{"compound": "pristine monoclinic HfO2(-111)", "system": "C atom (bonded to 3 H and C; one of 2 alike) of intact adsorbed AlMe2(OiPr), surface coverage 0.76 nm⁻²", "method": "HSE06 ΔSCF on r²SCAN+rVV10 geometries", "remark": "its lab check passed, but had no case like this", "core-level C 1s binding energy (from the vacuum level of the adsorbate-free surface, calibrated to one measured line) [eV]": 289.94}
{"compound": "formation of C* and O* from surface-bound CO on the (110) facet of Mo with preadsorbed Br at an areal density of 6.2 nm⁻²", "system": "1.12 nm² surface supercell", "method": "harmonic transition-state theory on rev-vdW-DF2", "remark": "this method missed its lab check on clean surfaces' barriers; the barrier may be too high, as the path starts above the reactants' lowest state", "log10 of the forward rate constant in s⁻¹ (200 °C)": 1.4, "log10 of the forward rate constant in s⁻¹ (300 °C)": 3.2, "log10 of the forward rate constant in s⁻¹ (400 °C)": 4.5, "log10 of the backward rate constant in s⁻¹ (300 °C, per site at unit coverages)": -9.0}
{"compound": "B4 zinc oxide", "system": "copper-for-zinc substitution neighboring a magnesium-for-zinc substitution, q = 0, S = 1/2, approximately C1 symmetry", "method": "PBEsol on HSE06 geometries", "net spin on all the Cu atoms [electrons]": 0.59, "net spin on all the Mg atoms [electrons]": 0.00, "net spin on all the O atoms [electrons]": 0.37, "net spin on all the Zn atoms [electrons]": 0.05}
{"compound": "GaAlAs2 (P-4m2) doped with cadmium to 3.4×10²⁰ cm⁻³ (3.12% of the aluminum sites)", "system": "atomically ordered alloy, neutral dopants on a regular lattice, r2SCAN cell of the dopant-free crystal, SOC off", "method": "LAK on r²SCAN geometries", "remark": "not checked against measurements", "Fermi level below the valence band edge [eV]": 0.106, "Fermi level below the conduction band edge [eV]": 1.828}
{"compound": "a-InGaZnO (In:Ga:Zn = 2:3:1)", "system": "O atom (of a hydroxyl; neighbours Zn at 2.02 Å (which has 4 O), In at 2.19 Å (6 O), In at 2.25 Å (6 O); H at 1.017 Å; 1.02 Å from the defect) at interstitial H (charge +1; as a hydroxyl; nearest metals Ga at 2.5 Å, In at 2.6 Å, Zn at 2.7 Å, In at 2.8 Å and Ga at 2.8 Å)", "method": "LAK ΔSCF on r²SCAN geometries", "remark": "a learned potential made the glass; without the cell's charged background, about 0.2 eV higher per unit of positive charge", "core-level O 1s binding-energy shift (relative to its element's mean in the defect-free film) [eV]": 1.24}
{"compound": "α-quartz germanium dioxide", "space_group": "P3121", "system": "boron interstitial defect, most stable configuration on the diffusion path", "method": "GGA-PBEsol", "remark": "depends on the cell's size; a rival form or path lies close; not checked against measurements", "lowest principal value of the elastic dipole (positive if it expands the crystal) (charge +3, Fermi level at the valence band top) [eV]": -6.5, "middle principal value of the elastic dipole (positive if it expands the crystal) (charge +3, Fermi level at the valence band top) [eV]": -0.4, "highest principal value of the elastic dipole (positive if it expands the crystal) (charge +3, Fermi level at the valence band top) [eV]": 1.6}
{"compound": "Al4Sb3As", "space_group": "P-43m", "system": "I on Sb's site, an ordered alloy", "method": "r²SCAN+rVV10", "distance from the I atom to its nearest neighbour, Al (charge 0) [Å]": 2.80, "displacement of the I atom from the lattice site (charge 0) [Å]": 0.05}
{"compound": "SiC (silicon carbide)", "space_group": "F-43m", "system": "compression ∥ [110], all other σ_ij = 0", "method": "r²SCAN", "volume change (at 0.8% compressive strain) [%]": -0.6, "volume change (at 2% compressive strain) [%]": -1.5, "volume change (at 4% compressive strain) [%]": -3.0, "volume change (at 6% compressive strain) [%]": -4.5, "volume change (at 8% compressive strain) [%]": -6.1, "volume change (at 10% compressive strain) [%]": -7.8}
{"compound": "bond scission in TaF5* yielding TaF4* + F* on Si-terminated TaSi2(10-12) after adsorption of an additional 15.7 Si atoms nm⁻²", "system": "1.53 nm² surface supercell", "method": "harmonic transition-state theory on r²SCAN+rVV10//rev-vdW-DF2", "remark": "the same calculation in rev-vdW-DF2 missed its lab check on clean surfaces' barriers; the layer has a lower arrangement that the search missed; the surface itself rearranges; the layer is metastable", "log10 of the reaction probability per collision from the gas (300 °C)": 0.0}
{"compound": "interstitial silver impurity in amorphous hydrogenated carbon (a-C:H, 36% H)", "system": "in charge state 0, mean value across supercells", "method": "r²SCAN", "remark": "the glass is a bond-switching model; charge or spin leaves the guest in some cells", "Bader charge of Ag (at the transition state of migration) [e]": 0.22, "net spin moment (at the transition state of migration) [μB]": 1, "distance from Ag to its nearest atom (at the transition state of migration) [Å]": 2.07, "strain energy of the glass (at the transition state of migration) [eV]": 1.68}
{"compound": "otherwise Cl-covered Si(001)-2×1", "system": "reaction F* + H* → HF(g) (recombinative desorption) at the two atoms of one dimer (Ge-F and Ge-H), 2.36 nm² cell", "method": "transition-state theory on RPBE//r²SCAN+rVV10", "remark": "r2SCAN+rVV10 missed its lab check on barriers", "log10 of the rate constant of crossing the barrier in s⁻¹ (400 °C)": 1.5, "log10 of the rate constant of crossing the barrier in s⁻¹ (600 °C)": 4.2, "log10 of the rate constant of crossing the barrier in s⁻¹ (800 °C)": 5.9, "log10 of the rate constant of crossing the barrier in s⁻¹ (1000 °C)": 7.1}
{"compound": "TiSi2 (titanium disilicide)", "space_group": "Cmcm", "system": "scandium-for-titanium substitution, element-rich limits at μ_i = μ_i(pure element) or where a vacancy formation energy reaches zero, other compounds neglected", "method": "RPBE on r²SCAN geometries", "remark": "not checked against measurements", "solution energy (Ti-rich, Sc from bulk Sc) [eV]": 0.00, "solution energy (Si-rich, Sc from bulk Sc) [eV]": -1.38}